First-principles data

Compound  Space group  Case  Functional  Result
Sr2AuBi  Fm-3m  -  DFT-PBEsol  formation energy per atom -0.8 eV per atom
Nb5Zn  P-62m  -  DFT-HSE06  DOS near E_F (about ±0.2 eV) 0.986 states/eV per atom
cubic NiGaAl  F-43m, cubic  -  r²SCAN+rVV10  DOS near E_F (about ±0.2 eV) 0.399 states/eV per atom; Fermi-surface average of v_F 9.721 10⁵ m/s
cubic Mn2FeGa  F-43m, cubic  -3% biaxial strain in the (001) plane  PBEsol+DMFT  max. long-lived d moment (PM state) 2.858 Bohr magnetons; maximum equal-time d-shell moment 3.193 Bohr magnetons